Simulation summary

compound, space group, system, functional, remark, result
GeNiSr, Pnma, "r²SCAN meta-GGA geometry, axes labelled c, a, b from longest to shortest", LAK, -, ballistic conductance per unit area across the (111) plane 0.289 ×10¹⁵ S/m²
gas-phase dissociative ionization e⁻ + Al(NEt2) → Al⁺ + NEt2 + 2 e⁻, -, -, r²SCAN-D4//ωB97X-D3(BJ), not checked against measurements, "E_th (thermochemical, 0 K) 9.64 eV"
step from cyclo[CCHCHCHCH]* and O* (initial state) to cyclo[CCCHCHCH]* and OH* (final state) on the Mo(111) facet, -, -, optB88-vdW//rev-vdW-DF2, not checked against measurements, reaction energy with each species adsorbed separately -0.01 eV
P2 on Al/Co-terminated CoAl(110), -, -, optB88-vdW//rev-vdW-DF2, the same calculation in rev-vdW-DF2 missed its lab check, formation energy relative to PH3(g) and H2(g) -2.26 eV
NH2 adsorbed on Al/Rh-terminated RhAl(110), -, 1.01 nm² surface supercell, optB88-vdW//rev-vdW-DF2, "not checked against measurements; the surface itself rearranges; at best metastable in rev-vdW-DF2; a forced packing, past saturation", "E_form per adsorbate (mean, 15.8 nm⁻², reference states NH3(g), H2(g)) 0.31 eV"
amorphous phase of SiO2, -, "reaction Si-O + HF → Si-F + H-O of one molecule with one Si-O bond, one site chosen for a low-lying TS, d(Si–O) = 1.63 Å, ∠Si–O–Si = 125°, 4 O on the attacked Si, 2 Si on the leaving O", PBE0-D3(BJ) on r²SCAN+rVV10 geometries, not checked against measurements; a learned potential made the glass, energy of the molecular precursor state relative to the gas-phase molecule plus the empty glass -0.32 eV
zinc blende aluminum phosphide, F-43m, "Sb dopant on an Al site (Sb_Al), defect charge +2, concentration 1e20 cm⁻³, carrier-phonon scattering not included", HSE06 (partly with r²SCAN force constants) + T-matrix and Boltzmann transport, the same calculation in r2SCAN missed its lab check on dopants that give free carriers; the defect's scattering is probably a little low, lattice thermal conductivity κ_L at 200 K 58.3 W m⁻¹ K⁻¹; lattice thermal conductivity κ_L at 400 K 34.5 W m⁻¹ K⁻¹; lattice thermal conductivity κ_L at 600 K 25.1 W m⁻¹ K⁻¹
gaseous GeCl3(NHtBu)⁻, -, "doublet, anion of: (tert-butylamino)trichlorogermane", ωB97X-D3(BJ), -, Hirshfeld charge of the germanium atom 0.28 e; lowest Cl Hirshfeld atomic charge -0.38 e; most positive chlorine Hirshfeld atomic charge -0.28 e; Hirshfeld charge on the tert-butylamido ligand -0.29 e; Ge Hirshfeld spin population 0.45; lowest spin population on an individual chlorine atom from Hirshfeld analysis 0.10
a single Ru adatom on monolayer WS2, -, -, r²SCAN+rVV10, this method missed its lab check on barriers, lowest hopping diffusion barrier 0.986 eV
hydrogen-terminated silicon (111) with one Si-H bond per top-layer atom, -, "etch step (*Si)GeH2F + HCl(g) → *SiH + GeH2ClF(g) (HCl breaking the last Ge-Si back bond), 1.15 nm² supercell", HSE06-D3(BJ)//r²SCAN+rVV10 with a ωB97M-V cluster correction, r2SCAN+rVV10 missed its lab check on barriers, ΔE‡ relative to the adsorbed reactants 1.78 eV; transition-state energy relative to the separated reactants 1.47 eV; activation energy of the reverse reaction starting from the adsorbed products 1.92 eV
beta-silicon nitride, -, "Y dopant on a Si site (Y_Si), defect charge of -1", r²SCAN, such values missed their lab check, "initial-state N 1s BE shift vs. pristine bulk (2-atom average, 2.1 Å from defect center, 3rd highest value of 3 site types there) -2.00 eV; N 1s BE shift vs. defect-free bulk in the initial-state approximation (single atom 2.1 Å from the defect centre, 2nd highest in value of 3 environments at this distance) -1.87 eV; initial-state N 1s core-level binding-energy shift relative to the perfect crystal (single atom 2.1 Å from the defect center, highest value among 3 inequivalent sites at that distance) -1.71 eV; initial-state N 1s BE shift vs. pristine bulk (one atom, 2.8 Å from defect center) 0.02 eV; initial-state N 1s BE shift vs. pristine bulk (one atom, 3.2 Å from defect center) -0.16 eV; initial-state N 1s BE shift vs. pristine bulk (one atom, 3.4 Å from defect center) -0.26 eV"
"amorphous MoO3 with an OH density of 4.1 nm⁻², as a model of native Mo oxide", -, "reaction Ru(acac)2(CO)2 → Ru(acac)2(CO)* + CO (Ru(acac)2(CO)2 = bis(acetylacetonato)dicarbonylruthenium), 1.46 nm² surface unit cell", optB88-vdW//r²SCAN+rVV10, "r2SCAN+rVV10 missed its lab check on barriers; from a constrained structure, not a true saddle; its electronic state is in doubt; one patch of a glass that a learned potential made", transition-state energy relative to the adsorbed state 1.70 eV; transition-state energy relative to the separated reactants 0.34 eV